Simulation summary

We ran DFT (r2SCAN) on CaMgPd6 (P4/mmm, #123) and found that its Ca 3d PDOS at EF (states/eV/Ca atom) is 0.16 and its Pd 4d PDOS at EF (states/eV/Pd atom) is 0.94.
When Ba2Hg3Pd7O14 (C2/m, #12) is calculated with DFT (r2SCAN), the Ba 5d PDOS at EF (states/eV/Ba atom) is 0.035, the Hg 5d PDOS at EF (states/eV/Hg atom) is 0.005, the Pd 4d PDOS at EF (states/eV/Pd atom) is 0.16 and the O 2p PDOS at EF (states/eV/O atom) is 0.096.
When Mg3AgGa4 (Immm, #71) is calculated with DFT (r2SCAN), the Ag 4d PDOS at EF (states/eV/Ag atom) is 0.051, the Ga 4s PDOS at EF (states/eV/Ga atom) is 0.081 and the Ga 4p PDOS at EF (states/eV/Ga atom) is 0.38.
We ran r2SCAN+rVV10 on RbPu3I8 (R-3m, #166) and found that its Pu 6d PDOS at EF (states/eV/Pu atom) is 0.094, its Pu 5f PDOS at EF (states/eV/Pu atom) is 4.33 and its I 5p PDOS at EF (states/eV/I atom) is 0.051.
When Mg5Ag5Zn2 (R-3m, #166) is calculated with DFT (r2SCAN), the Ag 4d PDOS at EF (states/eV/Ag atom) is 0.028 and the Zn 3d PDOS at EF (states/eV/Zn atom) is 0.004.
When RbAcAu2Sb2 (P-3m1, #164) is calculated with r2SCAN+rVV10, the Ac 6d PDOS at EF (states/eV/Ac atom) is 0.41, the Ac 5f PDOS at EF (states/eV/Ac atom) is 0.028, the Au 5d PDOS at EF (states/eV/Au atom) is 0.035, the Sb 5s PDOS at EF (states/eV/Sb atom) is 0.008 and the Sb 5p PDOS at EF (states/eV/Sb atom) is 0.13.
We ran DFT (r2SCAN) on Ce3Ni2B2N3 (I4/mmm) and found that its Ce 5d PDOS at EF (states/eV/Ce atom) is 0.39, its Ce 4f PDOS at EF (states/eV/Ce atom) is 0.97, its Ni 3d PDOS at EF (states/eV/Ni atom) is 0.63, its B 2p PDOS at EF (states/eV/B atom) is 0.20 and its N 2p PDOS at EF (states/eV/N atom) is 0.045.
We ran DFT (r2SCAN) on V5Cr4Co (P4/mmm, #123) and found that its V 3d PDOS at EF (states/eV/V atom) is 0.89, its Cr 3d PDOS at EF (states/eV/Cr atom) is 0.53 and its Co 3d PDOS at EF (states/eV/Co atom) is 0.36.
We ran DFT (r2SCAN) on Zr8C3N3S2 (P-3m1) and found that its Zr 4d PDOS at EF (states/eV/Zr atom) is 0.43, its C 2p PDOS at EF (states/eV/C atom) is 0.097, its N 2p PDOS at EF (states/eV/N atom) is 0.063 and its S 3p PDOS at EF (states/eV/S atom) is 0.050.
We ran DFT (r2SCAN) on BaPdZn6 (P4/mmm, #123) and found that its Ba 5d PDOS at EF (states/eV/Ba atom) is 0.97, its Pd 4d PDOS at EF (states/eV/Pd atom) is 0.13 and its Zn 3d PDOS at EF (states/eV/Zn atom) is 0.006.
We ran DFT (r2SCAN) on NiRh4IrGa2 (P4/mmm, #123) and found that its Ni 3d PDOS at EF (states/eV/Ni atom) is 0.87, its Rh 4d PDOS at EF (states/eV/Rh atom) is 0.64, its Ir 5d PDOS at EF (states/eV/Ir atom) is 1.12, its Ga 4s PDOS at EF (states/eV/Ga atom) is 0.072 and its Ga 4p PDOS at EF (states/eV/Ga atom) is 0.19.
We ran r2SCAN+rVV10 on CsBiN (C2/m, #12) and found that its Bi 6s PDOS at EF (states/eV/Bi atom) is 0.005, its Bi 6p PDOS at EF (states/eV/Bi atom) is 0.17 and its N 2p PDOS at EF (states/eV/N atom) is 0.67.
We ran DFT (r2SCAN) on Sr3Al8 (Immm, #71) and found that its Sr 4d PDOS at EF (states/eV/Sr atom) is 0.48 and its Al 3p PDOS at EF (states/eV/Al atom) is 0.34.
We ran DFT (r2SCAN) on CeYS2F2 (P4mm) and found that its Ce 5d PDOS at EF (states/eV/Ce atom) is 0.005, its Ce 4f PDOS at EF (states/eV/Ce atom) is 0.079, its Y 4d PDOS at EF (states/eV/Y atom) is 0.002, its S 3p PDOS at EF (states/eV/S atom) is 0.001 and its F 2p PDOS at EF (states/eV/F atom) is 0.00.
We ran DFT (r2SCAN) on Hf2Pt9Ge (P4/mmm) and found that its Hf 5d PDOS at EF (states/eV/Hf atom) is 0.021, its Pt 5d PDOS at EF (states/eV/Pt atom) is 0.27, its Ge 4s PDOS at EF (states/eV/Ge atom) is 0.006 and its Ge 4p PDOS at EF (states/eV/Ge atom) is 0.15.
We ran DFT (r2SCAN) on Ir6Zn5Si (Immm, #71) and found that its Ir 5d PDOS at EF (states/eV/Ir atom) is 0.42, its Zn 3d PDOS at EF (states/eV/Zn atom) is 0.022 and its Si 3p PDOS at EF (states/eV/Si atom) is 0.14.
When Tl3Pu2VSe6 (C2/m, #12) is calculated with r2SCAN+rVV10, the Tl 6s PDOS at EF (states/eV/Tl atom) is 0.005, the Tl 6p PDOS at EF (states/eV/Tl atom) is 0.016, the Pu 6d PDOS at EF (states/eV/Pu atom) is 0.042, the Pu 5f PDOS at EF (states/eV/Pu atom) is 1.19, the V 3d PDOS at EF (states/eV/V atom) is 0.44 and the Se 4p PDOS at EF (states/eV/Se atom) is 0.049.
When LaPd8 (I4/mmm) is calculated with DFT (r2SCAN), the La 5d PDOS at EF (states/eV/La atom) is 0.16, the La 4f PDOS at EF (states/eV/La atom) is 0.018 and the Pd 4d PDOS at EF (states/eV/Pd atom) is 0.95.
When Ho3Ru4Si12 (Cmce, #64) is calculated with DFT (r2SCAN), the Ho 5d PDOS at EF (states/eV/Ho atom) is 0.29, the Ru 4d PDOS at EF (states/eV/Ru atom) is 0.29 and the Si 3p PDOS at EF (states/eV/Si atom) is 0.10.
When CaY2Cu (P4/mmm, #123) is calculated with DFT (r2SCAN), the Ca 3d PDOS at EF (states/eV/Ca atom) is 0.67, the Y 4d PDOS at EF (states/eV/Y atom) is 0.97 and the Cu 3d PDOS at EF (states/eV/Cu atom) is 0.13.
We ran DFT (r2SCAN) on Ti2TaMn2 (Cmcm, #63) and found that its Ti 3d PDOS at EF (states/eV/Ti atom) is 0.45, its Ta 5d PDOS at EF (states/eV/Ta atom) is 0.30 and its Mn 3d PDOS at EF (states/eV/Mn atom) is 0.50.
We ran DFT (r2SCAN) on V4Al23 (P63/mmc) and found that its V 3d PDOS at EF (states/eV/V atom) is 1.06 and its Al 3p PDOS at EF (states/eV/Al atom) is 0.20.
When MnNi5Pt6 (Cmmm, #65) is calculated with DFT (r2SCAN), the Mn 3d PDOS at EF (states/eV/Mn atom) is 0.27, the Ni 3d PDOS at EF (states/eV/Ni atom) is 1.24 and the Pt 5d PDOS at EF (states/eV/Pt atom) is 0.50.
We ran DFT (r2SCAN) on Ba5Zn2Sn (I4/mcm, #140) and found that its Ba 5d PDOS at EF (states/eV/Ba atom) is 0.73, its Zn 3d PDOS at EF (states/eV/Zn atom) is 0.005, its Sn 5s PDOS at EF (states/eV/Sn atom) is 0.009 and its Sn 5p PDOS at EF (states/eV/Sn atom) is 0.26.